| crystal | symmetry | case | theory | result | experiment |
|---|---|---|---|---|---|
| BaIrSiO6 | P312 | +1% uniaxial strain along [11-20] | SevenNet-l3i5 (machine-learned potential) | minimum optical phonon frequency ω_min at the Γ point (imaginary modes negative) 83.90 cm⁻¹ | - |
| Cu3VS3Se | R3m | - | r2SCAN meta-GGA | minimum optical phonon frequency ω_min at the Γ point (imaginary modes negative) 87.43 cm⁻¹ | - |
| Cu2InGaSe4 | I-4 | - | PET-OMat-S+D3(BJ) (machine-learned potential) | minimum optical phonon frequency ω_min at the Γ point (imaginary modes negative) 48.89 cm⁻¹ | - |
| Ga2Se3 (gallium(III) selenide) | Pnma | cell parameters taken from Sb2Se3 | r²SCAN+rVV10 | minimum optical phonon frequency ω_min at the Γ point (imaginary modes negative) -48.36 cm⁻¹ | - |
| NiCuIn4 | P4/mmm | external pressure of 1.5 GPa | HSE06 hybrid DFT | minimum optical phonon frequency ω_min at the Γ point (imaginary modes negative) 74.78 cm⁻¹ | - |
| ScZr4Al | Cmmm | - | HSE06 hybrid DFT | minimum optical phonon frequency ω_min at the Γ point (imaginary modes negative) 105.5 cm⁻¹ | - |
| SrCu2Te2 | I4/mmm | +2.4% [100] uniaxial strain | rev-vdW-DF2 | minimum optical phonon frequency ω_min at the Γ point (imaginary modes negative) -74.21 cm⁻¹ | - |
| Ba5AsP7 | Cm | - | PET-OMat-S (machine-learned potential) | minimum optical phonon frequency ω_min at the Γ point (imaginary modes negative) 30.06 cm⁻¹ | - |
| SnPtS3Se | Cm | uniaxial [001] strain of +3%, laterally clamped | rVV10 | minimum optical phonon frequency ω_min at the Γ point (imaginary modes negative) 84.63 cm⁻¹ | - |
| BaSeS | Cmcm | - | PET-OMAD-S+D3(BJ) (machine-learned potential) | minimum optical phonon frequency ω_min at the Γ point (imaginary modes negative) 14.06 cm⁻¹ | - |
| chalcopyrite AgAlSe2 | I-42d | -1% uniaxial strain along [001] | r2SCAN meta-GGA | minimum optical phonon frequency ω_min at the Γ point (imaginary modes negative) 27.07 cm⁻¹; average ε_∞ 6.100; n_avg (long-wavelength limit, mean over directions) 2.470 | unstrained AgAlSe2 (chalcopyrite, I-42d): refractive index = 2.47 |
| AuPd4 | I4/mmm | - | DFT (PBEsol) | minimum optical phonon frequency ω_min at the Γ point (imaginary modes negative) 102.9 cm⁻¹ | - |
| La2ScInO | P4/mmm | - | MACE-MPA-0 (machine-learned potential) | minimum optical phonon frequency ω_min at the Γ point (imaginary modes negative) 60.41 cm⁻¹ | - |
| Co2NiSi3 | C2/m | - | r2SCAN meta-GGA | minimum optical phonon frequency ω_min at the Γ point (imaginary modes negative) 180.4 cm⁻¹ | - |
| Nb | Fddd | at 9 GPa | HISS | minimum optical phonon frequency ω_min at the Γ point (imaginary modes negative) -33.94 cm⁻¹ | - |
| TaMo4 | I4/m | - | DFT (PBEsol) | minimum optical phonon frequency ω_min at the Γ point (imaginary modes negative) 154.8 cm⁻¹ | - |